First-principles data

| Formula | System | Theory | Remark | Result |
|---|---|---|---|---|
| hydroxylated α-cristobalite SiO2(101) (single silanols, 4.9 OH/nm²) | reaction Mg-O-H* + GaMe3 → Mg-O-GaMe2* + CH4 (next cycle's ligand exchange; following O-H* + MgCp2 → O-Mg(C5H5)* + CpH and then O-Mg(C5H5)* + H2O → O-Mg(OH)* + CpH; the grafted Mg is bonded to two O and one OH of the surface), cell area 1.63 nm² | transition-state theory on HSE06-D3(BJ)//r2SCAN+rVV10 | r2SCAN+rVV10 missed its lab check on barriers; a higher saddle may lie on the way; the starting surface has a lower form | log10 of the rate of crossing the barrier in s⁻¹ (from the gas at 1 Torr, per free site, 300 °C) -0.5; log10 of the rate of crossing the barrier in s⁻¹ (from the gas at 1 Torr, per free site, 400 °C) -0.4; log10 of the rate constant of crossing the barrier in s⁻¹ (from the adsorbed state, 100 °C) -4.5; log10 of the rate constant of crossing the barrier in s⁻¹ (from the adsorbed state, 200 °C) -0.9; log10 of the rate constant of crossing the barrier in s⁻¹ (from the adsorbed state, 300 °C) 1.4; log10 of the rate constant of crossing the barrier in s⁻¹ (from the adsorbed state, 400 °C) 3.1 |
| Ge(100)-(2×1) surface with one OH and one H per dimer (all OH on the same side of the dimer row) | etch step (*Ge)2(*GeH)Ge(OH) + H2O(g) → (*Ge)2Ge(OH)2 + *GeH2 (H2O breaking the Ge-Ge dimer bond), Ge with initial-state bonds to O at 1.80 Å and to Ge at 2.44, 2.45 and 2.51 Å, 2.51 Å bond cleaving, in a 1.28 nm² cell | transition-state theory on HSE06-D3(BJ)//r2SCAN+rVV10 with a ωB97M-V cluster correction | r2SCAN+rVV10 missed its lab check on barriers | log10 of the rate of crossing the barrier in s⁻¹ (from the gas at 1 Torr, per free site, 25 °C) -10.7; log10 of the rate of crossing the barrier in s⁻¹ (from the gas at 1 Torr, per free site, 250 °C) -5.4; log10 of the rate of crossing the barrier in s⁻¹ (from the gas at 1 Torr, per free site, 600 °C) -2.4; log10 of the rate constant of crossing the barrier in s⁻¹ (from the adsorbed state, 25 °C) -10.3; log10 of the rate constant of crossing the barrier in s⁻¹ (from the adsorbed state, 250 °C) -1.0; log10 of the rate constant of crossing the barrier in s⁻¹ (from the adsorbed state, 600 °C) 3.9 |
| (2×1) Si(100) with one chlorine atom chemisorbed on each atom of the surface dimers | etch step Cl2(g) → Cl (held as an anion, near the surface but with no covalent bond to it) + Cl (on the site's own Si and its neighbour Si), with the surface's Si-Si parted (the first reaction of Cl2 near the Si-Ge back bond of (*Ge)(*Si)(*SiCl)SiCl; Ge in place of one of the site's Si neighbours), cell area 1.18 nm² | transition-state theory on RPBE//r2SCAN+rVV10 | r2SCAN+rVV10 missed its lab check on barriers; another bond may react more easily | log10 of the rate of crossing the barrier in s⁻¹ (from the gas at 1 Torr, per free site, 25 °C) -20.1; log10 of the rate of crossing the barrier in s⁻¹ (from the gas at 1 Torr, per free site, 250 °C) -10.4; log10 of the rate of crossing the barrier in s⁻¹ (from the gas at 1 Torr, per free site, 600 °C) -5.1 |
| Si3N4 (amorphous, surface NH2: 4.3 nm⁻², surface NH: 4.3 nm⁻²) | etch step (*N)3SiF + HCl(g) → (*N)2SiClF + *NH (HCl breaking the Si-N back bond), Si center, neighbors before reaction F (1.60 Å), N (1.73 Å), N (1.76 Å) and N (1.78 Å), scission of the 1.73 Å bond, 1.16 nm² cell | transition-state theory on RPBE//r2SCAN+rVV10 | r2SCAN+rVV10 missed its lab check on barriers; a higher saddle may lie on the way; a lower path may exist; its edge-sharing tetrahedra may be unusually reactive; one patch of a glass that a learned potential made; one site of one small amorphous model; the surface is metastable, as it has a lower form | log10 of the rate of crossing the barrier in s⁻¹ (from the gas at 1 Torr, per free site, 250 °C) -8.6; log10 of the rate of crossing the barrier in s⁻¹ (from the gas at 1 Torr, per free site, 600 °C) -4.3 |